First-principles data

anatase TiO2 co-doped with 1 Al and 1 V on Ti sites per 8 formula units (most favorable arrangement found, P2 symmetry, no external stress) was studied in r2SCAN+rVV10 (remark: not checked against measurements), where its ⟨Ti–X⟩ bond length equals 1.938 Å, its ECoN(Ti) equals 5.9, its ⟨Al–X⟩ bond length equals 1.901 Å, its ECoN(Al) equals 5.9, its ⟨V–X⟩ bond length equals 1.863 Å and its ECoN(V) equals 5.8.

The reaction [C2H5O]* + Mo(NtBu)2(NMe2)2 → NMe2* + [C2H5O]Mo(NtBu)2(NMe2) (Mo(NtBu)2(NMe2)2 = bis(tert-butylimido)bis(dimethylamido)molybdenum) at a full inhibitor layer of ethanol (bound by EtOH → C2H5O* + ½ H2; 5.9 per nm²) on bare Mo(110) (1.54 nm² cell) was studied in optB88-vdW//r2SCAN+rVV10 (remark: not checked against measurements; from a constrained structure, not a true saddle), where its TS energy relative to separated reactants equals 0.93 eV and its transition-state energy relative to the adsorbed state equals 1.92 eV.

Within LDA on r2SCAN+rVV10 geometries, tungsten substituting for titanium at the 180-degree domain wall on (100) in tetragonal BaTiO3 (coherently strained on SrTiO3, defect in the +2 charge state at (0.5, 0.5, 0.5) of the non-polar reference cell, areal defect density on the wall 1/65 Å⁻², flat-wall migration) (remark: not checked against measurements; uncorrected for its images' field, which can attract the wall; may not be converged with the cell's length) is found to have a barrier to the wall stepping through the defect in the more favorable direction of 0.289 eV, an energy barrier for the domain wall to step through the defect in the harder direction of 0.290 eV, a highest overall energy barrier for domain-wall motion past the defect in the easier direction of 0.353 eV and an overall barrier to wall passage through the defect, higher-barrier direction of 0.353 eV.

Si-site B (B_Si) in ordered Ge0.25Si0.75 [P-4m2, No. 115] (chemically ordered alloy, 1c position with a first shell of 4 Si at a mean radius of 2.36 Å) was studied in HSE06 (remark: this method missed its lab check), where its highest stable charge state equals 0.00 e and its lowest stable defect charge state equals -1 e.

A Zn atom (neighbours O at 1.93, 1.99 and 2.04 Å; H at 1.76 Å; nearest metal Zn at 3.02 Å; 1.76 Å from the defect) at an O vacancy holding two H (charge +2; as one H on metal and a hydroxyl; the missing O was bonded to 1 In, 1 Ga and 1 Zn; nearest metals Zn at 1.9 Å, In at 2.1 Å, Ga at 2.7 Å, Zn at 3.4 Å and Zn at 3.4 Å) in amorphous InGaZnO4 with a low mass density of 5.53 g cm⁻³ was studied in r²SCAN (remark: not checked against measurements; a learned potential made the glass; without the cell's charged background, about 0.2 eV higher per unit of positive charge; with the core hole its sign may differ), where its initial-state Zn 1s binding energy relative to the average for zinc in the defect-free film equals 0.95 eV and its defect-induced initial-state shift in the Zn 1s binding energy of the same atom equals 0.67 eV.

Sc-doped wurtzite AlN with Sc on 25% of cation sites (film orientation (0001), biaxial strain -2%, one Al36Sc12N48 SQS, switching path: uniform, via layered hexagonal) was studied in GGA-PBEsol (remark: not checked against measurements), where its polarization switching barrier equals 392.8 meV per formula unit and its reaction energy of polarization switching, E_final − E_initial, without dopant rearrangement equals 3.4 meV per formula unit.

The initial uptake of tetrakis(dimethylamido)hafnium after the inhibitor methoxytrimethylsilane (100 Pa; a layer with a one-molecule gap in each cell wherever it stays) on bare Ru(0001) versus amorphous HfO2 with 6.7 OH per nm² (precursor at 10 Pa) was studied in transition-state theory on r2SCAN+rVV10 (no better than guessing on published processes) (remark: this method missed its lab check on sticking probabilities; first steps on ideal surfaces, not a film's selectivity; one patch of a glass that a learned potential made; this approach missed its lab check on selectivity; uptake on HfO2 is rough; uptake on Ru(0001) is rough), where its log10 of the uptake rate ratio of Ru(0001) to HfO2 at 150 °C equals 0.0 and its log10 of the uptake rate ratio of Ru(0001) to HfO2 at 250 °C equals 0.0.

Within r²SCAN, a Zn atom (bonded to 4 O; 3.73 Å from the defect) at an O vacancy (charge 0; the missing O was bonded to 1 In, 1 Ga and 1 Zn; nearest metals Zn at 1.5 Å, Ga at 1.7 Å, In at 2.1 Å, Ga at 2.9 Å and Zn at 3.5 Å) in amorphous 2:1:1 indium-gallium-zinc oxide (remark: not checked against measurements; a learned potential made the glass; with the core hole its sign may differ) is found to have an initial-state Zn 1s binding energy relative to the average for zinc in the defect-free film of -0.16 eV and a defect-induced initial-state shift in the Zn 1s binding energy of the same atom of 0.01 eV.

Within HSE06 ΔSCF on r2SCAN+rVV10 geometries, an F atom (bonded to Mo, and to Hf of the surface; one of 3 alike) of intact adsorbed MoF6 on hydroxylated monoclinic HfO2(-111), with 2.3 terminal OH and 2.3 bridging OH per nm² (coverage 0.76 per nm²) (remark: not checked against measurements; partly dissociated, with a bond stretched by over 18%) is found to have a F 1s binding energy minus that of F bonded to Mo in gaseous MoF6 of -3.20 eV.

Within PBE0-D3(BJ)//ωB97X-D3(BJ), the gas-phase dissociative ionization e⁻ + GeCl2(OMe) → GeCl(OMe) + Cl⁺ + 2 e⁻ (remark: not checked against measurements) is found to have a thermodynamic threshold (T = 0 K) of 14.91 eV.

Within r2SCAN with a full core hole, an O atom (neighbours Ga at 1.83 Å (which has 4 O), Ga at 1.90 Å (4 O), Zn at 2.08 Å (4 O); 2.48 Å from the defect) at an O vacancy (charge +2; the missing O was bonded to 1 In, 2 Ga and 1 Zn; nearest metals Ga at 2.4 Å, Zn at 2.5 Å, In at 2.5 Å, Ga at 2.8 Å and Ga at 3.6 Å) in amorphous 1:2:1 indium-gallium-zinc oxide (remark: such values missed their lab check; a learned potential made the glass) is found to have an O K-edge onset energy relative to that of the same atom in the defect-free cell of -0.19 eV and a shift in the center of gravity of the O K-edge absorption relative to the same atom without the defect of -0.19 eV.

Within HSE06 on r2SCAN+rVV10 geometries, titanium-doped ZrO2 in the polar Pca2_1 phase, Ti on 6.25% of cation sites (Zr30Ti2O64 SQS supercell, one configuration, matched to the polar phase's (111) plane at +1% biaxial strain, own lowest-energy orientation) (remark: not checked against measurements) is found to have an E_HOMO − E_HOMO(polar Pca2_1 film), anion-aligned of 0.00 eV and an anion-aligned conduction band edge, with the polar Pca21 film's conduction band edge as zero of 0.00 eV.

The etch step (*Si)SiF3 + F(g) → *Si• + SiF4(g) (F• breaking the last Si-Si back bond; once the site has reacted with 2 F2) on F-terminated Si(100)-(2×1), one F per dimer atom (simulation cell with a 1.18 nm² cross-section parallel to the surface) was studied in r2SCAN+rVV10 (remark: this method missed its lab check on barriers; its electronic state is in doubt; no saddle was found; semilocal DFT tends to lower or remove radicals' barriers), where its E_a,overall (largest rise from any state to a later one, incl. desorption) equals 0.48 eV.

Within HSE06 on r2SCAN geometries, an O atom (bonded to 1 In, 1 Ga and 2 Zn; 2.87 Å from the defect) at interstitial H (charge +1; as a hydroxyl; nearest metals Zn at 2.4 Å, Zn at 2.5 Å, In at 2.6 Å, Zn at 2.7 Å and Zn at 3.0 Å) in amorphous 1:3:2 indium-gallium-zinc oxide (remark: such values missed their lab check; a learned potential made the glass) is found to have a ¹⁷O quadrupole coupling constant (C_Q) of 2.72 MHz.

Within ωB97X-D3(BJ), gaseous Ge(vinyl)4⁺ (doublet, rearranged, cation of: tetravinylgermane) is found to have a ZPE of 4.655 eV.

an interstitial Ga impurity in carbon-doped silicon oxide (SiCOH) with 2 CH3 per 3 Si (ground-state site in each structural model, averaged over models) was studied in PBEsol on r2SCAN geometries (remark: not checked against measurements; the glass is a bond-switching model), where its E(+1/0) - E_VBM equals 4.22 eV.